Simulation summary

When CuCdGaS3 (010) [Cm] (t_film = 3.8 Å) is calculated with DFT (LDA) (remark: doubtful: it includes the strain energy of another functional's geometry), the E_surf is 0.5 J/m2.
We ran DFT-HSE06 on lutetium(III) telluride (001) [Fddd] (t_film = 12.6 Å) and found that its E_surf is 0.4 J/m2.
We ran DFT-HSE06 on Nb5Cr [Cmmm] and found that its density of electronic states g(E) within roughly 0.2 eV on either side of the Fermi level is 1.022 states/eV per atom.
We ran r2SCAN+SOC on ZrRuIn [Cmcm] (remark: doubtful: it includes the strain energy of another functional's geometry) and found that its ΔHf is -0.4 eV atom⁻¹.
When Ta16Ru2C9 [C2/m] (middle pair) is calculated with HSEsol (remark: doubtful: it includes the strain energy of another functional's geometry), the pairwise interaction energy ΔE_int (positive = repulsive) is -0.169 eV.
When Ti4Al5 (110) [I4/mmm] (t_film = 12.2 Å) is calculated with EAM (force field), the E_surf is 1.3 J/m2.
We ran PBEsol+DMFT on Mo substituting for Fe in FeSi [Pm-3m] (1 in 16) and found that its largest screened d-shell local moment in the paramagnetic phase is 0.057 Bohr magnetons and its max. d-shell μ_inst is 1.598 Bohr magnetons.
We ran HISS+SOC on ScTlGeBr6 (11-20) [P312] (t_film = 10.5 Å) and found that its E_vac − E_CBM is 3.3 eV.
We ran DFT-r2SCAN on neutral Sb_Ag in Pd6AgSb [P4/mmm] (32 atoms per supercell, pure elements as reference) and found that its defect formation enthalpy ΔHf is -1.5 eV.
We ran DFT (LDA) on neutral Ag_Mg (site 2 of 2) in Mg3AgIn12 [P4/mmm] (32-atom simulation cell) and found that its density of electronic states g(E) within roughly 0.4 eV on either side of the Fermi level is 0.424 states/eV per atom.
When LaAlGeO5 [C2/c] is calculated with DFT-r2SCAN, the lattice parameter along the a axis is 6.677 angstrom, the unit cell dimension b is 8.910 angstrom and the lattice parameter c is 6.892 angstrom.
When Ag3Cd2BiO6 [C2/m] is calculated with DFT-HSE06 (remark: doubtful: the average over energy may be far from the value at the Fermi level itself, and can even change the other way), the density of electronic states g(E) within roughly 0.4 eV on either side of the Fermi level is 0.026 states/eV per atom.
We ran DFT-PBEsol on Sn substituting for Mg in SrMgAu2Ga2 [P-3m1] (1 in 9) (remark: doubtful) and found that its energy of substitution is 1.0 eV.
When CoWP2 (11-20) [P63/mmc] (t_film = 4.9 Å) is calculated with DFT-r2SCAN (remark: doubtful), the density of electronic states g(E) within roughly 0.2 eV on either side of the Fermi level is 0.631 states/eV per atom.
We ran MACE-MPA-0 (machine-learned potential) on MgZr3Co3Ru [Cm] and found that its energy relative to the composition-weighted average of MgZr3Ru4 and MgZr3Co4 in their R-3m forms is 1.72 meV per atom.
We ran MEAM (force field) on Cr2Fe5 (001) [I4/mmm] (t_film = 9.6 Å) and found that its E_surf is 2.2 J/m2.
We ran DFT-HSE06 on lithium tetracyanoborate [P-43m] and found that its calculated maximum bandgap in the neighbourhood of the Fermi energy is 8.031 eV and its calculated E_gap (HOMO-LUMO) is 8.031 eV.
When a (110) film of MnPtCuAl (approximately 11 Å thick, with In on the outermost Al sites) is calculated with DFT-PBEsol, the calculated Eg is 0.0 eV.
We ran DFT-PBEsol on La substituting for U in UCu2Si2 [I4/mmm] (1 in 5) and found that its density of electronic states g(E) within roughly 0.4 eV on either side of the Fermi level is 1.143 states/eV per atom, its electron spin polarization in an energy window around EF is 68.75 %, its net spin magnetic moment per cell is 9.312 Bohr magnetons and its highest spin moment of any atom is 1.947 Bohr magnetons.
When ordered In0.4Ga0.2Al0.4Sb (100) [I-4m2] (t_film = 4.5 Å) is calculated with PBEsol+D3, the ionisation energy is 4.7 eV.
We ran DFT-HSE06 on S_O in Sr2OBr2 [Ibam] (substitution level 1/6) and found that its calculated maximum bandgap in the neighbourhood of the Fermi energy is 3.990 eV and its calculated E_gap (HOMO-LUMO) is 3.990 eV.
We ran GW (G0W0 from r2SCAN) on calcium tungstate [C2/c] and found that its calculated maximum bandgap in the neighbourhood of the Fermi energy is 6.337 eV and its calculated E_gap (HOMO-LUMO) is 6.337 eV.
When neutral Te_S (next to 3 Bi and 3 Sb) in Bi3SbS3Te3 [Cm] (30 atoms per supercell, pure elements as reference) is calculated with r2SCAN+D3(BJ), the defect formation enthalpy ΔHf is 0.7 eV.
When Y substituting for La in Ba3Mg4La [P4/mmm] (1 in 4) is calculated with r2SCAN+D3(BJ)-ATM, the energy of substitution is 0.0 eV.
We ran DFT-HSE06 on Ba3MgY3Se8 [R-3m] and found that its density of electronic states g(E) within roughly 0.4 eV on either side of the Fermi level is 0.202 states/eV per atom.
We ran DFT-PBEsol on indium niobate (001) [C2/m] (t_film = 13.3 Å) and found that its ionisation energy is 8.2 eV.
We ran PET-OMAD-S (machine-learned potential) on Hg_In (site 1 of 3) in In6GaAs7 [I-4m2] (substitution level 1/12) and found that its energy of substitution is 1.0 eV.
We ran DFT-HSE06 on Se substituting for Bi in Ca4Bi2O [I4/mmm] (1 in 10) (remark: doubtful) and found that its energy of substitution is -0.5 eV.
We ran TM on a sheet of ordered In0.75Ga0.25Se0.75S0.25 [Pm] (thickness 1 layer) (remark: doubtful) and found that its ionisation energy is 5.9 eV.
When Ba2CaFeSe6 [C2/m] is calculated with DFT-PBEsol, the density of electronic states g(E) within roughly 0.4 eV on either side of the Fermi level is 0.356 states/eV per atom, the electron spin polarization in an energy window around EF is -58.69 % and the highest spin moment of any atom is 2.949 Bohr magnetons.
When CaZn2Si2 [I4/mmm] is calculated with DFT-HSE06 (remark: doubtful: it includes the strain energy of another functional's geometry), the ΔHf is -0.3 eV atom⁻¹.
We ran DFT-PBEsol on CoS2Cl2 [C2/m] and found that its V/N is 20 Å³ per atom.